We ran RPBE on a (110)-oriented surface of zinc-blende BiGa [F-43m] (11.2 Å thick layer) (remark: doubtful: the k-points may have missed a band edge, or a crossing of bands) and found that its work function is 3.9 eV. We ran r²SCAN on trigonal Mo3Se3Te5Ti [P3m1] and found that its density of states within about 0.4 eV of the Fermi level is 0.267 states/eV per atom. We ran PBEsol on Ga substituting for Si (site 1 of 5) in W3GeSi5 [Cm] (1 in 15) and found that its lattice constant a is 8.551 Å, its lattice constant b is 3.220 Å, its lattice constant c is 9.677 Å, its mean distance from the doped site to its 10 nearest neighbours is 2.651 Å and its change in volume per atom is 0.588 %. When tetragonal Bi2LaSe4Y [P4/mmm] is calculated with PBE, the volume is 29 Å³/atom.